{"formula": "monoclinic C3H7ClOSn", "sg": "P21/c", "xc": "r2SCAN+rVV10", "energy separation between the two highest valence bands [eV]": 0.00}
{"formula": "Sc3TaCo4", "sg": "Pmmm", "xc": "r2SCAN meta-GGA", "density of states at the Fermi level with spin-orbit coupling [per eV per atom]": 0.32, "cohesive energy per atom with spin-orbit coupling (SOC) [eV per atom]": 5.06}
{"formula": "orthorhombic MgSeO4", "sg": "Cmcm", "xc": "r2SCAN meta-GGA", "Pugh's ductility index (B/G)": 1.45, "longitudinal wave speed cL [km/s]": 5.85, "sound velocity vT (shear mode) [km/s]": 3.50, "mean acoustic wave velocity [km/s]": 3.88, "ΘD [K]": 503, "κL,min [W m⁻¹ K⁻¹]": 1.4}
{"formula": "La2ZnCoO6", "sg": "R-3", "xc": "HSE06 hybrid DFT", "magnitude of the largest Co magnetic moment within atomic spheres [Bohr magnetons]": 1.05}
{"formula": "La2Zn4Ge3Si", "sg": "P-4m2", "xc": "r2SCAN meta-GGA", "shortest Zn–Ge bond length [Å]": 2.45, "shortest Zn–Si bond length [Å]": 2.52, "shortest La–Ge bond length [Å]": 3.29}
{"formula": "monoclinic KHg2Np3Cl12 (potassium mercury neptunium chloride)", "sg": "C2/m", "xc": "r2SCAN+U", "magnetisation μ0M [T]": 0.14}
{"formula": "monoclinic Ba2AgGaS4 (barium silver gallium sulfide)", "sg": "P21/c", "xc": "HSE06 hybrid DFT", "calculated minimum direct band gap [eV]": 2.97, "bandgap calculated with spin–orbit coupling (SOC) [eV]": 2.96}
{"formula": "monoclinic HgCrNpO6 (mercury chromium neptunium oxide)", "sg": "C2/c", "case": "237Np Mössbauer spectrum", "xc": "r2SCAN meta-GGA", "chemical isomer shift of neptunium with respect to NpAl2 [mm/s]": -56}
{"formula": "monoclinic Ac2AgP2O", "sg": "C2/m", "xc": "r2SCAN meta-GGA", "average Bader charge of Ac [e]": 2.00, "average Bader charge of Ag [e]": -0.12, "average Bader charge of P [e]": -1.22, "average Bader charge of O [e]": -1.45}
{"formula": "tetragonal intermetallic NbCo3In2", "sg": "P4/mmm", "xc": "r2SCAN meta-GGA", "bulk resistivity times mean free path along the axis where the product is largest [×10⁻¹⁶ Ω m²]": 72.4}
{"formula": "CoGaSn", "sg": "C2/m", "xc": "r2SCAN meta-GGA", "bulk resistivity times mean free path along the axis where the product is largest [×10⁻¹⁶ Ω m²]": 45.0}
{"formula": "LaAu2Zn4", "sg": "Cmmm", "xc": "r2SCAN meta-GGA", "occupation n_5d per La atom": 2.4, "EF-referenced center of mass of the occupied La 5d partial DOS [eV]": -2.42, "occupation n_4f per La atom": 0.2, "EF-referenced center of mass of the occupied La 4f partial DOS [eV]": -1.86, "occupation n_5d per Au atom": 9.7, "EF-referenced center of mass of the occupied Au 5d partial DOS [eV]": -5.08}
{"formula": "monoclinic C14H15ClN2", "sg": "P21", "xc": "r2SCAN+rVV10", "me* [mₑ]": 11.00}
{"formula": "hexagonal intermetallic Nd3MnBi5", "sg": "P63/mcm", "xc": "r2SCAN+rVV10", "density of states at the Fermi level [per eV per atom]": 0.37}
{"formula": "monoclinic Li2Ag2HgF6 (lithium silver mercury fluoride)", "sg": "C2/m", "xc": "r2SCAN meta-GGA", "E_f [eV per atom]": -1.95}
{"formula": "tetragonal intermetallic Y2FeGa8", "sg": "P4/mmm", "xc": "r2SCAN meta-GGA", "E_f [eV per atom]": -0.43}